Computed values

[vdW-DF-cx] ScNi2Al3 [P63/mmc], neutral Al vacancy (4-fold site), 48-atom cell: density of states within about 0.4 eV of the Fermi level = 0.420 states/eV per atom
[HSE06] SiTe [P3̄m1, no. 164] (remark: doubtful): density of states within about 0.4 eV of the Fermi level = 0.123 states/eV per atom
[r2SCAN] Pt3NiCuAl7 [Amm2]: density of states within about 0.4 eV of the Fermi level = 0.349 states/eV per atom
[HISS] HfIrCoAl [I4̄m2, no. 119]: density of states within about 0.4 eV of the Fermi level = 0.189 states/eV per atom, spin polarisation near the Fermi level = 97.93 %, largest spin moment on one atom = 1.642 μB
[vdW-DF2] A15 Mo₃Sn: density of states within about 0.4 eV of the Fermi level = 0.662 states/eV per atom
[HISS] Mg2Cu3P [P63/mmc], As substituting for P, 1 in 6: density of states within about 0.4 eV of the Fermi level = 0.151 states/eV per atom
[HSE03] Ag₅Al₇ [P2/m, no. 10], substitutional Si on the Al site (next to 7 Ag and 5 Al), substituted fraction x = 1/14: density of states within about 0.4 eV of the Fermi level = 0.294 states/eV per atom
[HSE12s] Ca₂ZnSn [P4/mmm, no. 123], neutral Ca vacancy, 32-atom simulation cell: density of states within about 0.4 eV of the Fermi level = 0.309 states/eV per atom
[HSE12s] Pd2AuSnSb [P3m1], Ga substituting for Sn, 1 in 6: density of states within about 0.4 eV of the Fermi level = 0.283 states/eV per atom
[TM] MnGaAl [P4₂/mmc, no. 131]: density of states within about 0.4 eV of the Fermi level = 0.512 states/eV per atom, spin polarisation near the Fermi level = -10.09 %, largest spin moment on one atom = 1.804 μB
[r2SCAN] Ag₉Al₂Sn [P4/mmm, no. 123]: density of states within about 0.4 eV of the Fermi level = 0.285 states/eV per atom
[BEEF-vdW] Ta₂Pd₉Zn [P4/mmm, no. 123], neutral Ta vacancy, 24-atom simulation cell: density of states within about 0.4 eV of the Fermi level = 0.640 states/eV per atom
[HSE06] SnSi₃ [P3m1, no. 156]: density of states within about 0.4 eV of the Fermi level = 0.056 states/eV per atom
[HSE06] BaCuGa3 [I4mm], neutral H interstitial, 25-atom cell: density of states within about 0.4 eV of the Fermi level = 0.349 states/eV per atom
[AM05] NbMoCo₅Al [Amm2, no. 38]: density of states within about 0.4 eV of the Fermi level = 0.895 states/eV per atom
[r2SCAN] Ti₂NbRu₃ [P4/mmm, no. 123], substitutional Pd on the Ru site (site 3 of 4), x_Pd = 4.17% (remark: doubtful: the cells may differ in a second way, such as a distortion that only some of them made, so their differences needn't come from the stated change): density of states within about 0.4 eV of the Fermi level = 0.606 states/eV per atom